1. Mn3Ga (space group P63/mmc): rSCAN (remark: not the ground state) calculated band gap 0.0 eV; vs measured: Mn3Ga (tetragonal DO22, I4/mmm): band gap 0 eV (a metal, no gap)
2. HfO2 (space group Pbcn), +1.5% uniaxial strain along [001]: evGW@r²SCAN calculated band gap 7.2 eV; vs measured: unstrained HfO2 (phase not stated): band gap 5.9 eV